TiNbSi4 (C2/m), (110)-oriented surface, slab thickness = 10.2 Å by DFT (r2SCAN) => mean nearest-neighbor separation 2.468 Å, distance between the top and bottom atomic planes of the slab 9.074 Å, minimum interatomic distance 2.354 Å
Y5InAl2 (Fmmm), neutral In on the Al site (InAl), simulation box of 32 atoms by HSE12s => density of states within about 0.4 eV of the Fermi energy 0.732 states/eV per atom
SnGe4CSi2 (P1) by revTPSS (remark: doubtful: it includes the strain energy of another functional's geometry) => enthalpy of formation 0.16 eV atom⁻¹
V3Cr5 (Im-3m) by DFT (PBEsol) => calculated electronic band gap 0.00 eV
ScAg3As2O8 (C2/m) by SevenNet-l3i5 (machine-learned potential) => enthalpy of formation -1.30 eV atom⁻¹
Mg5Y (P4/mmm), (101)-oriented surface, slab thickness = 13.3 Å by TM (remark: doubtful: it includes the strain energy of another functional's geometry) => E_surf 1.06 J/m²
WMoSeTe3 (Pmm2), Br replacing Te (BrTe) (site 1 of 3), 1 in every 12 substituted by rVV10 => substitution energy E_sub 0.28 eV
PVS4 (C2/m), sheet, 1 layer by r²SCAN+D3(BJ) (remark: doubtful) => EA 5.72 eV
In3P2O8 (I-43d), Si replacing P (SiP), 1 in every 8 substituted by MACE-MPA-0 (machine-learned potential) => substitution energy E_sub -0.73 eV
Sc6Si2C (Fm-3m) by OFR2 => density of states within about 0.2 eV of the Fermi energy 0.995 states/eV per atom
Sr2CaWO6 (P21/c), Y replacing Sr (YSr), 1 in every 8 substituted by DFT (r2SCAN) => unit-cell parameter a 5.720 Å, unit-cell parameter b 5.876 Å, c 9.948 Å, average nearest-neighbor distance at the 8-coordinate dopant site 2.503 Å, change in average atomic volume -1.081 %
Mg4GaSn (P4/mmm), (101)-oriented surface, slab thickness = 15.2 Å by hybrid DFT (HSE06) => calculated electronic band gap 0.00 eV
IrRh2Ni2Al5 (R3m) by N12 (remark: doubtful: it includes the strain energy of another functional's geometry) => enthalpy of formation -0.89 eV atom⁻¹
diamond (carbon), Ga substitutional (GaC), 1 in every 54 substituted by WC (remark: doubtful) => total spin magnetic moment of the cell 0.399 μ_B, maximum local spin moment 0.047 μ_B
TiV5 (Cmmm), (100)-oriented surface, slab thickness = 6.5 Å by DFT (r2SCAN) => vacuum work function 4.89 eV
TaSnPtS6 (P1), vanadium replacing Ta, 1 in every 4 substituted by SOGGA (remark: doubtful: it includes the strain energy of another functional's geometry) => substitution energy E_sub -0.27 eV